| Formula | Space group | System | Theory | Carbon-13 contact hyperfine coupling [MHz] | ¹³C anisotropic hyperfine parameter b (A∥ = a + 2b) [MHz] | net unpaired spin inside the atomic Voronoi polyhedron [electrons] | Spin-up minus spin-down s occupation in the atom's PAW sphere [electrons] | Site-projected net spin of p character (PAW sphere) [electrons] |
|---|---|---|---|---|---|---|---|---|
| C | Fd-3m | O_{C}-Mg_{C} associate, charge -1, spin 1/2, about Cs symmetry, nucleus: C with 4 C at 1.48 to 1.55 Å, 1.48 Å from the atom with the most spin, mean of 2 alike | HSE | -27.0 | 1.28 | -0.001 | -0.004 | -0.016 |